Computed values

formula	system	method	shortest bond length from Hf to the ligand's phenolic O [Å]	longest bond length from Hf to the ligand's phenolic O [Å]	shortest Hf–O(water) distance [Å]	longest Hf–O(aqua) distance [Å]
aqueous [Hf(C6H4O2)(H2O)6]²⁺	dodecahedral, singlet, ligand bound by 2 phenolic O; ligand, in any protonation state: catecholate	B3LYP-D4/C-PCM with no outer waters	2.058	2.087	2.251	2.324